amorphous SiO2 surface bearing 4.1 OH groups per nm², reaction O-H* + MoCl5 → O-MoCl4* + HCl at a full inhibitor layer of bis(dimethylamino)dimethylsilane (bound by SiMe2(NMe2)2 + H* → SiC4H12N* + C2H7N; 2.1 per nm²), less one molecule per cell,, A = 1.45 nm² per cell by r²SCAN+rVV10 (remark: not checked against measurements; one patch of a glass that a learned potential made; the reference layer relaxed to a lower form; the slab has a lower form) => ΔETS (vs. separated reactants) 0.01 eV, energy barrier with respect to the adsorbed state 0.82 eV, transition-state destabilization by the inhibitor (positive if raised), inhibited minus uninhibited surface at their respective best sites 0.43 eV, adsorbed-product state energy with respect to the isolated reactants -0.41 eV, reaction energy from the separated reactants to the separated products -0.09 eV